AlNbO3 (P-6m2) | r²SCAN | formation energy per atom: -2.95 eV atom⁻¹
HfZr3C2 (Amm2) | r²SCAN | formation energy per atom: -0.68 eV atom⁻¹